crystal  space group  theory  remark  ratio of bulk to shear moduli (K/G)  longitudinal acoustic velocity [km/s]  transverse acoustic velocity [km/s]  Debye sound velocity vD [km/s]  θ_Debye [K]  minimum phonon thermal conductivity [W/m-K]
PtAg3  R-3m  DFT-r2SCAN  metallic, and in good metals electrons carry most of the heat  3.15  3.91  1.85  2.08  243  0.65